V₅MgO₁₂ [C2], +2% uniaxial strain along [100], other dimensions held / HSE / mean distance to the closest neighbouring atom 1.718 Å / d_min(Mg–first shell) 2.075 Å / maximum first-shell bond length around magnesium 2.165 Å